Nb2 Sn1 Ta1 (Ama2), 119Sn Mössbauer spectrum by DFT-r2SCAN => Sn Mössbauer isomer shift with respect to CaSnO3 or SnO2 1.34 mm/s, Sn Mössbauer ΔE_Q 0.12 mm/s, EFG tensor eigenvalue V_zz for Sn -1.50 ×10²¹ V/m², tin electric field gradient (EFG) asymmetry parameter 0.20
Ac2 Mn1 S6 Sn1 (P2_1/c), 119Sn Mössbauer spectrum by DFT-r2SCAN => Sn Mössbauer isomer shift with respect to CaSnO3 or SnO2 1.31 mm/s, Sn Mössbauer ΔE_Q -0.55 mm/s, EFG tensor eigenvalue V_zz for Sn 6.58 ×10²¹ V/m², tin electric field gradient (EFG) asymmetry parameter 0.24
La4 Si1 Sn2 (C2/m), 119Sn Mössbauer spectrum by DFT-r2SCAN => Sn Mössbauer isomer shift with respect to CaSnO3 or SnO2 1.92 mm/s, Sn Mössbauer ΔE_Q -1.69 mm/s, EFG tensor eigenvalue V_zz for Sn 20.2 ×10²¹ V/m², tin electric field gradient (EFG) asymmetry parameter 0.26
Hf1 S5 Sn1 Tl2 (Cmc2_1), 119Sn Mössbauer spectrum by r2SCAN+rVV10 => Sn Mössbauer isomer shift with respect to CaSnO3 or SnO2 1.40 mm/s, Sn Mössbauer ΔE_Q 1.27 mm/s, EFG tensor eigenvalue V_zz for Sn -15.3 ×10²¹ V/m², tin electric field gradient (EFG) asymmetry parameter 0.12